[r2SCAN-D4/SMD//B3LYP-D4] aqueous cleavage of the Si-O bond of Si(C(CH3)3)(CH3)2-OSiH3 (a cluster model of a silylated oxide or low-k film) by HF2⁻, 3 further explicit waters, etchant at 1 mol/L, direct path with no adduct (remark: this method missed its lab check): maximum Gibbs energy rise from the reactants or any minimum to a later transition state at 25 °C = 101.5 kJ/mol, log10 k (Eyring, per bond, k in s⁻¹, 25 °C, 1 M etchant) = -5.0
[GGA-PBEsol] wolfram (W) (Im-3m, no. 229), randomly distributed Sb_W substitutional defects, 12.0 per 100 lattice sites: Fermi-level DOS per atom = 0.47 states/(eV atom)
[r2SCAN on HSE06 geometries] monoclinic HfO2 (P21/c), Sn on Hf's site next to Ti on Hf's site, charge +1, spin 1/2, about C1 symmetry, nucleus: O with 1 Ti at 2.06 Å, 1 Hf at 2.23 Å and 1 Sn at 2.27 Å, with the most spin: ¹⁷O nuclear quadrupole coupling e²Qq/h = -11.0 MHz, Voronoi atomic spin population ρ = 0.707 electrons
[LDA on r2SCAN+rVV10 geometries] short-circuited TiN(111)/wz-Al0.67Sc0.33N(0001)/TiN(111) heterostructure with each electrode terminated by its Ti plane, 8 cation planes thick, ordered alloy with zigzag chains of the rarer cation, rock-salt TiN strained to fit the film, abrupt single-domain model, with 1 N removed and 1 O added for each outermost cation at its top interface, polarized away from the top interface (remark: not checked against measurements; the electrode is strained by up to 5.6%; includes any change in the interface's reconstruction): uncorrected N-exchange energy of the interface with respect to the stoichiometric interface, N2 and O2 at 0 K = -1.88 eV per N replaced
[r²SCAN] Ga dangling bond back-bonded to three N atoms near the HfO2/GaN(0001) interface, 0.7 Å into the GaN from interface 1, the Ga face, (0001), of GaN against HfO2, total charge 0, reaction: Ga• + H2O → Ga-OH + H (remark: one path at one site in one model; the end was held apart, and is no minimum; the released atom ends up bonded, not free; not checked against measurements): final-state energy on the reaction path, measured from the unreacted neutral dangling bond and isolated H2O = 0.21 eV
[PBEsol on HSE06 geometries] α-quartz SiO2 (P3221), Al on Si's site next to interstitial Li, charge -1, spin 1/2, about C1 symmetry, nucleus: Li with 4 O at 1.83 to 1.96 Å, 1 Al at 2.56 Å and 1 Si at 2.62 Å, part of the defect, 3.45 Å from the atom with the most spin (remark: this charge is never the stable one): a_iso(⁷Li) = 12.2 MHz, anisotropic ⁷Li hyperfine constant b (A∥ = a + 2b) = 1.52 MHz, CQ(⁷Li) = 0.07 MHz, Voronoi atomic spin population ρ = 0.016 electrons
[LAK on r2SCAN geometries] amorphous In-Ga oxide (In:Ga = 1:1), O atom (bonded to 3 In; 3.16 Å from the defect) at interstitial H (charge -1; as H on metal; nearest metals Ga at 1.7 Å, Ga at 2.0 Å, In at 3.1 Å, In at 3.1 Å and In at 3.3 Å) (remark: such values missed their lab check; a learned potential made the glass; usually not the lowest form at this charge): ¹⁷O quadrupolar coupling constant C_Q = 5.67 MHz
[LAK on r2SCAN geometries] amorphous In-Ga oxide (In:Ga = 3:1), Ga atom (bonded to 4 O; 3.77 Å from the defect) at an O vacancy holding one H (charge -1; as H on metal; the missing O was bonded to 2 In and 2 Ga; nearest metals Ga at 1.8 Å, In at 2.3 Å, In at 2.6 Å, Ga at 3.4 Å and Ga at 3.5 Å) (remark: such values missed their lab check; a learned potential made the glass; the structure isn't a minimum in HSE06; it may ionize in a larger cell; metals trap two of the electrons, and in HSE06 such forms are almost never as stable as charge +1; includes a lasting rearrangement of the glass): C_Q(⁷¹Ga) = -10.7 MHz
[r2SCAN on r2SCAN+rVV10 geometries] Cl/Si(100)-(2×1) (1 ML, one Cl per dimer atom), I atom (in I3Ti; bonded to Ti; one of 3 alike) of reacted TiI4 (split into ClI3Ti (with Cl from the slab, with no bond to the surface) and I (on Si)), coverage 0.85 per nm² (remark: other products may be lower; less sure, as electrons probably drifted into a level that the hole pulls down): Bader charge of I with the core hole (hole charge included) = 0.18 e, gain in QTAIM electron population of the adsorbate due to the core hole (exaggerates the charge transfer) = 0.22
[r2SCAN on HSE06 geometries] h-boron nitride (P6_3/mmc, no. 194), substitutional Mg on the B site paired with B on the N site, at the measured lattice, charge 0, spin 1/2, about C1 symmetry, nucleus: N with 3 B at 1.45 Å, 3.09 Å from the atom with the most spin (remark: in a test radical the isotropic part was over 25% off the all-electron value): a_iso(¹⁴N) = 4.68 MHz, dipolar hyperfine coupling T of ¹⁴N (A∥ = A_iso + 2T) = 1.23 MHz
[HSE] zinc-blende GaAs (F-43m), Si on As's site next to a vacancy of As, net spin 0 μB at charge +2 and 1 μB at charge +1 (remark: one charge is never the lowest (negative U); such values missed their lab check): emission linewidth at 0 K for electron capture by the +2 charge state = 0.11 eV
[r2SCAN+rVV10] Ga2O3 (amorphous), reaction Ga-O + H2 → Ga-H + H-O of one molecule with one Ga-O bond, at one 1.79 Å bond picked for a low transition state, with the attacked Ga bonded to 4 O, and the leaving O to 2 Ga at an angle of 103° to the bond (remark: a learned potential made the glass; other bonds change too; reducing the cations instead may be far more favourable; includes a lasting rearrangement of the glass): ZPE correction to the TS energy (relative to the gas-phase molecule and the empty glass) = 0.12 eV, ΔZPE of reaction (vs. free molecule + bare glass) = 0.23 eV